Simulation summary

r2SCAN+D3(BJ) gives GeS₂ [P2₁/c] (remark: without LO-TO splitting) an ω_max(Γ) of 436 1/cm.